First-principles data

bare Co(0001), surface Co atom (bonded to 9 Co, and to C and W of the adsorbate; level with the adsorbate-free surface's top heavy atom; one of 2 alike) beside reacted W(CO)6 (split into C5O5W (on Co) and CO (on Co)), coverage 1.19 per nm² by r2SCAN ΔSCF on r2SCAN+rVV10 geometries (remark: its lab check passed, but had no case like this; other products may be lower; about the mean of a spin-split line) → binding energy offset of the cobalt 2p3/2 photoemission peak from the substrate's own peak -0.05 eV, initial-state part of BE(Co 2p3/2) − BE(substrate Co 2p3/2) -0.09 eV, Co 2p3/2 final-state shift vs. the substrate line 0.04 eV
Ar + Ag system (two neutral atoms in free space), lowest-energy electronic solution found, vs. two non-interacting atoms by scalar-relativistic MP2 (remark: not checked against measurements) → energy relative to the separated atoms at R = 2.2 Å 1.056 eV, energy relative to the separated atoms at R = 2.4 Å 0.537 eV, energy relative to the separated atoms at R = 2.6 Å 0.277 eV, energy relative to the separated atoms at R = 2.8 Å 0.139 eV, energy relative to the separated atoms at R = 3 Å 0.062 eV
clean (111) surface of copper, methoxo(methyl)bis(methylcyclopentadienyl)hafnium adsorbed on a full inhibitor layer of aniline (bound by aniline → C6H6N* + ½ H2; 5.4 per nm²), less one molecule per cell,, cell footprint 1.48 nm² by r2SCAN+rVV10 (remark: not checked against measurements) → molecular adsorption energy, E(surface + molecule) − E(surface) − E(molecule) -0.62 eV
gas-phase reaction Hf(N(CH3)2)4 + cyclo[CH2SiH2CH2SiH2] → Hf(CH2SiH2CH2SiH2N(CH3)2)(N(CH3)2)3, second reactant: a molecular model of a carbosilane ring of two Si; surface modeled: a low-k organosilicate by transition-state theory with Eckart tunneling on ωB97M-V//ωB97X-D3(BJ) (remark: not checked against measurements; another of the model's groups binds in the highest saddle, which may lie too low) → log10 of the ratio of reaction rate to collision rate at 100 °C in the high-pressure limit -11.4, log10 of the ratio of reaction rate to collision rate at 200 °C in the high-pressure limit -10.6, log10 of the ratio of reaction rate to collision rate at 300 °C in the high-pressure limit -10.1, log10 of the ratio of reaction rate to collision rate at 400 °C in the high-pressure limit -9.6
freestanding HfO2 membrane with (110) faces and 6 cation layers, derived from the tetragonal P42/nmc polymorph, indexed in a 3.6 × 3.6 × 5.2 Å basis, double-sided H2O adsorption, 1 per side per 26 Å² cell by HSE06 on r2SCAN+rVV10 geometries (remark: the same calculation in r2SCAN+rVV10 missed its lab check; it may have no barrier to the lower form; the bare film was held to its symmetry; only metastable) → adsorption energy per H2O relative to the bare film (negative if favorable) -1.784 eV
RP Sr2TiO4, (001) film clamped to the lattice of SrMoO3, space group Fmm2, the ideal Ruddlesden-Popper cell's axes a ≤ b by PBEsol on r2SCAN+rVV10 geometries (remark: not checked against measurements) → mean O Born charge Z* parallel to a -2.86 e, site-averaged b-axis Born effective charge of oxygen -2.86 e, ⟨Z*cc⟩ of O -2.70 e
OH⁻-mediated Si–N bond breaking in the Si(NH2)(OH)2-NH2 cluster model of silicon nitride in water, 3 additional explicit water molecules, 1 M etchant, associative mechanism by PBE0-D3(BJ)/SMD//B3LYP-D4 (remark: this method missed its lab check; ωB97M-V's Si-N barriers are far below those from measured etch rates) → ΔG‡(25 °C, largest rise from reactants or any earlier minimum) 54.1 kJ mol⁻¹, log10 of the reaction rate per bond in 1/s from the Eyring equation at 25 °C with 1 M etchant 3.3
one nickel atom incorporated on the cobalt sublattice of CoAl at 2.1 Å below the Al/Co-terminated (110) face by rev-vdW-DF2 (remark: this method missed its lab check on pure metals) → substitution energy (Ni taken from ferromagnetic solid Ni, Co returned to ferromagnetic solid Co) -0.23 eV, segregation energy relative to the equivalent site 4.1 Å below the surface (negative if this site is favored) -0.20 eV
amorphous In-Ga-Zn-O (In:Ga:Zn = 1:2:1), O atom (neighbours Zn at 1.98 Å (which has 5 O), Ga at 2.01 Å (5 O), In at 2.18 Å (5 O), In at 2.25 Å (5 O); 2.79 Å from the defect) at an O vacancy (charge +2; the missing O was bonded to 3 In; nearest metals In at 2.3 Å, In at 2.5 Å, In at 2.7 Å, Ga at 3.3 Å and Ga at 3.9 Å) by r2SCAN meta-GGA (remark: not checked against measurements; a learned potential made the glass; without the cell's charged background, about 0.2 eV higher per unit of positive charge; with the core hole its sign may differ) → O 1s XPS binding energy shift (initial-state approximation) referenced to the mean of all O sites in the defect-free film 0.52 eV, O 1s binding energy shift without final-state effects, relative to the same atom in the absence of the defect 0.81 eV
clean (110) surface of tungsten, reaction Mo(MeCp)(CO)2(NO) → O* + C8H7MoNO2* (Mo(MeCp)(CO)2(NO) = dicarbonyl(methylcyclopentadienyl)(nitrosyl)molybdenum) at a full inhibitor layer of acetic acid (bound by AcOH → C2H3O2* + ½ H2; 7.4 per nm²), less one molecule per cell,, cell footprint 1.48 nm² by rev-vdW-DF2//r2SCAN+rVV10 (remark: not checked against measurements; a product has no bond to the surface, and might desorb; its electronic state is in doubt) → reaction energy before product desorption, relative to the separated reactants -1.15 eV
a 5-atom Mo cluster on bare NiAl(110), lowest form found, unreacted with the surface by r2SCAN+rVV10 (remark: this method missed its lab check; rests on an intact structure that is metastable against reacting with the surface) → splitting energy into 3-atom + 2-atom adsorbed clusters 1.49 eV
substitutional chlorine impurity (Cl_O) in amorphous In-Ga-Zn-O of composition In:Ga:Zn = 1:3:6, averaged across sites, EF at the CBM, relative to half the Cl2 and half the O2 energies by HSE06 hybrid DFT (remark: a learned potential made the glass; not checked against measurements) → charged-state formation energy (q = +1) 1.86 eV
a-Ga2O3, O atom (bonded to 3 Ga; to 4 Ga without the defect; 3.35 Å from the defect) at interstitial H (charge +1; as a hydroxyl; nearest metals Ga at 2.5 Å, Ga at 2.6 Å, Ga at 2.6 Å, Ga at 3.2 Å and Ga at 3.3 Å) by HSE06 on r2SCAN geometries (remark: such values missed their lab check; a learned potential made the glass) → ¹⁷O QCC (C_Q) 3.48 MHz
the gas-phase dissociative ionization e⁻ + SiCpH → SiH + Cp⁺ + 2 e⁻ by ωB97M-V//ωB97X-D3(BJ) (remark: not checked against measurements) → 0 K thermochemical limit for the reaction 11.45 eV
orthorhombic BaAu2In2 [Pnma, #62], r²SCAN geometry, b < a < c setting by r2SCAN + Boltzmann transport with a constant mean free path (remark: this method missed its lab check; so anisotropic that a polycrystal's value can lie far from the mean) → single-band carrier concentration at 295 K from the absolute value of the mean RH 1.87 ×10²² cm⁻³, Hall mobility μH at 295 K per nanometer of mean free path 1.67 cm²/(V s)
GeO2 on (001) germanium (model 2), O atom (bonded to 2 Ge at 1.76 Å with an angle of 143°; 1.7 Å into the Ge from the interface) in a stack by PBEsol ΔSCF on HSE06 geometries (remark: atoms' shifts narrowly missed their lab check; one small model of the interface; includes this model's interface dipole) → ΔBE(O 1s) vs. the amorphous GeO2 interior mean -1.13 eV, O 1s BE shift due to initial-state effects, relative to the average BE inside the a-GeO2 layer -0.07 eV, final-state contribution to the O 1s core-level shift relative to the mean line inside the amorphous GeO2 -1.06 eV